DFT results

| Crystal | Symmetry | System | Functional | Remark | Result |
|---|---|---|---|---|---|
| CaCu$_2$Al$_2$ | #139 | point defect Ge$_{\mathrm{Al}}$, site fraction 1/10 | r²SCAN+D3(BJ) | - | energy of substitution -0.16 eV |
| kesterite Cu$_2$ZnSnS$_4$ | - | point defect Hf$_{\mathrm{Zn}}$, site fraction 1/5 | DSH | doubtful | calculated widest band gap in the vicinity of the Fermi level 1.229 eV |
| Mg6Se4TeS | Cm | - | r²SCAN | - | crystallographic density D$_x$ 3.224 g/cc; average nearest-neighbor distance 2.547 Å; lattice parameter a 21.92 Å; b-axis lattice constant 4.228 Å; cell parameter along the c axis 7.321 Å; conventional unit-cell parameter β 109.4 ° |
| Sr3InO | Pm-3m | Sn substituting for In, 1 in 7 | HSE06 | doubtful: it includes the strain energy of another functional's geometry | energy of substitution -1.21 eV |
| NiGaSn2O6 | R3 | - | r²SCAN | - | density of states within about 0.4 eV of the Fermi energy 0.218 states/eV per atom; DOS spin polarization near E$_F$ -65.82 %; largest atomic spin magnetic moment 1.512 μB |
| CuRhF$_6$ | #163 | neutral point defect Cu$_{\mathrm{i}}$, calculated in a cell of 48 atoms | PBEsol | - | total spin magnetic moment of the cell 11 μB; largest atomic spin magnetic moment 0.780 μB |
| DyCu4In | F-43m | Sn substituting for In, 1 in 4 | PBEsol | doubtful: the cells may be in different spin or electronic states, so their differences needn't come from the stated change | density of states within about 0.4 eV of the Fermi energy 0.884 states/eV per atom; DOS spin polarization near E$_F$ -82.22 %; total spin magnetic moment of the cell 19.08 μB; largest atomic spin magnetic moment 4.690 μB |
| ScZrBi | - | (001)-oriented slab, ~8 Å thick, indexed on the ordered crystal's axes | optB88-vdW | - | density of states within about 0.2 eV of the Fermi energy 0.963 states/eV per atom |
| CaInN | #129 | - | r²SCAN | - | formation enthalpy -0.69 eV/atom |
| Ag2AsS3 | Imm2 | - | PET-OMAD-S (machine-learned potential) | - | formation enthalpy -0.09 eV/atom |
| LaZrNi$_4$Ga$_2$ | #187 | point defect Sn$_{\mathrm{Ga}}$, site fraction 1/8 | PBEsol | - | energy of substitution 0.27 eV |
| Y$_2$RuNi$_3$P$_4$ | #115 | neutral point defect P$_{\mathrm{i}}$, 30-atom host supercell, chemical potentials taken from the elemental phases | PET-MAD-S 1.6 (machine-learned potential) | - | defect formation energy 2.29 eV |
| Zn$_3$S$_2$Se | #186 | point defect Te$_{\mathrm{S}}$ (site 1 of 2), site fraction 1/16 | PBEsol | - | energy of substitution 1.21 eV |
| Ra2Mg2SbPH2 | Pm | - | SOGGA | - | m$_h$* (harmonic average over directions) 0.580 mₑ; E$_{mix}$ (ref. RaMgPH and RaMgSbH, both P3m1) 9.036 meV per atom |
| CaIn2 | P63/mmc | (11-20) surface, 4.9 Å film | vdW-DF | - | workfunction 3.12 eV |
| Hf$_2$Ta$_2$CN$_3$(11$\bar{2}$0) surface | #164 | 7.7 Å slab | HISS | - | density of states within about 0.2 eV of the Fermi energy 0.307 states/eV per atom |